GeSi2O6 [C2/c]
functional: DFT (r2SCAN)
elastic shear modulus: 84 GPa
modulus of elasticity: 209 GPa

LaCo3Si2 [Imma]
functional: DFT (r2SCAN)
elastic shear modulus: 100 GPa
modulus of elasticity: 249 GPa

Zr3TiSn4O12 [Pm]
functional: DFT (r2SCAN)
elastic shear modulus: 45 GPa
modulus of elasticity: 120 GPa

ScIn3O6 [Ia-3]
functional: DFT (r2SCAN)
elastic shear modulus: 67 GPa
modulus of elasticity: 178 GPa

TaNb6Sb [Pm-3]
functional: DFT-PBEsol
elastic shear modulus: 88 GPa
modulus of elasticity: 228 GPa

Sc4Sn3 [I-43d]
functional: r²SCAN+rVV10
elastic shear modulus: 44 GPa
modulus of elasticity: 111 GPa

Hf5ZrC5 [Cm]
functional: DFT (r2SCAN)
elastic shear modulus: 163 GPa
modulus of elasticity: 386 GPa

K2GeAs2 [Ibam]
functional: r²SCAN+rVV10
elastic shear modulus: 11 GPa
modulus of elasticity: 28 GPa

CrGeSbO6 [P42nm]
functional: r²SCAN+U+rVV10
elastic shear modulus: 127 GPa
modulus of elasticity: 324 GPa

Gd5Y3O12 [I212121]
functional: r²SCAN+rVV10
elastic shear modulus: 61 GPa
modulus of elasticity: 160 GPa

RbK2OCl [P4/mbm]
functional: r²SCAN+rVV10
elastic shear modulus: 12 GPa
modulus of elasticity: 30 GPa

GdPd2Ga [Pnma]
functional: DFT (r2SCAN)
elastic shear modulus: 35 GPa
modulus of elasticity: 95 GPa